Computed values

MnRh2In (P4/mmm, #123), (001)-plane biaxial strain: +2% by LAK -> electronic density of states near the Fermi level (within about 0.2 eV) 0.277 states/eV per atom, average band velocity magnitude at E_F 6.396 10⁵ m/s, near-E_F spin polarization 10.10 %, largest atomic spin magnetic moment 4.023 Bohr magnetons
Fe3MnPtNi7 (Pmmm, #47) by r2SCAN meta-GGA -> mass density 9.832 g/cm^3, mean NN distance 2.477 Å, a 3.549 Å, b-axis lattice constant 3.625 Å, cell parameter along the c axis 10.88 Å, average Mn-site bond length (12 nearest neighbors) 2.637 Å
Ta2TiNb12 (I4/m, #87) by HSE06 hybrid DFT -> cell volume per atom 17.8 Å³/atom
TaNbI6Br2 (C2) by HSE06+D3 -> calculated energy gap 0.94 eV
BaIrPtO6 (P312, #149) by r2SCAN meta-GGA -> heat of formation -1.31 eV atom⁻¹
Ag7Cu (Fm-3m, #225) by r2SCAN meta-GGA -> heat of formation 0.05 eV atom⁻¹
In3Ga3AsP5 (Pm, #6) by HSE06 hybrid DFT (remark: doubtful) -> average electron effective mass 0.12 mₑ
MgZnS2 (P-4m2) by SevenNet-l3i5 (machine-learned potential) -> lowest Γ-point phonon frequency excluding acoustic modes (imaginary reported as negative) 102.1 cm-1
Hf2TiPd4As4 (Pm) by PET-OMAD-S (machine-learned potential) (remark: without LO-TO splitting) -> maximum zone-center phonon frequency (no LO-TO splitting) 281 cm-1
B3 beryllium monosulfide, +1.5% (111) biaxial strain, out-of-plane dimension fixed by optPBE-vdW -> average electron effective mass 0.39 mₑ
Au7AgCuSn3 (Imm2, #44), under uniaxial strain of -2.4% in the [010] direction by MACE-MPA-0 (machine-learned potential) -> cell volume per atom 19.0 Å³/atom
Ti6Co5Ir (Immm, #71), under uniaxial strain of +1% in the [010] direction by PBEsol+DMFT -> largest screened d-shell local moment in the paramagnetic phase 0.555 Bohr magnetons, maximum equal-time d-shell moment 1.617 Bohr magnetons, mass enhancement factor 1.661
Y2CoNi4Ge3 (P-4m2, #115) by PET-OMat-S (machine-learned potential) (remark: without LO-TO splitting) -> maximum zone-center phonon frequency (no LO-TO splitting) 272 cm-1
LaY3Ag2 (P4/mmm), +1.2% uniaxial strain along [110] by DFT (PBEsol) -> cell volume per atom 26.4 Å³/atom
In4Cd3 (R-3m, #166) by r2SCAN meta-GGA -> cell volume per atom 25.5 Å³/atom
UAgP2 (I4/mmm, #139) by DFT (PBEsol) -> electronic density of states near the Fermi level (within about 0.2 eV) 1.492 states/eV per atom, near-E_F spin polarization 63.45 %, Hill-averaged shear modulus G_H 58.01 GPa, E_VRH 149.3 GPa, elastic stiffness coefficient c11 212.9 GPa, elastic stiffness coefficient c12 82.16 GPa